4H-silicon carbide, Ga_Si–Cl_C, 4H polytype, charge +2, on the C site with 4 Si at 1.89 Å and the Si site with 4 C at 1.89 to 1.90 Å, atom: Cl with 3 Si at 2.25 to 2.32 Å and 1 Ga at 2.37 Å, part of the defect by HSE06 ΔSCF on r2SCAN geometries (remark: such values missed their lab check, which had only other elements) -> Cl 2p core-level binding energy shift relative to substitutional Cl on the C site in charge state +3 -0.54 eV